First-principles data

Compound	Space group	System	Theory	Result
ZnPtY (110)	#107	5.0 Å thick	revPBE	electronic density of states near the Fermi level (within about 0.2 eV) 0.703 states/eV per atom
Cu6Ni (001)	#12	7.6 Å thick	r2SCAN	electronic density of states near the Fermi level (within about 0.2 eV) 0.430 states/eV per atom
NiVSi	#216	-	optB86b-vdW	electronic density of states near the Fermi level (within about 0.2 eV) 1.331 states/eV per atom; mean carrier speed at the Fermi energy 1.425 10⁵ m/s; DOS spin polarization near E_F 77.92 %; largest local magnetic moment (spin contribution) 0.744 Bohr magnetons
titanium monosilicide (TiSi)	#65	-	revPBE	electronic density of states near the Fermi level (within about 0.2 eV) 0.549 states/eV per atom
PdPtGeSi (010)	#11	5.4 Å thick	LDA	electronic density of states near the Fermi level (within about 0.2 eV) 0.452 states/eV per atom
CoPdNi	P3m1	-	r2SCAN	electronic density of states near the Fermi level (within about 0.2 eV) 1.006 states/eV per atom; mean carrier speed at the Fermi energy 3.523 10⁵ m/s; DOS spin polarization near E_F -71.57 %; largest local magnetic moment (spin contribution) 2.095 Bohr magnetons
NbMo2	-	(10-10) film, about 12 Å thick ({211} on the underlying cubic axes)	PBEsol	electronic density of states near the Fermi level (within about 0.2 eV) 0.727 states/eV per atom
nickel monosilicide (NiSi)	#59	(100) face, 5.9 Å thick	PBE	electronic density of states near the Fermi level (within about 0.2 eV) 0.367 states/eV per atom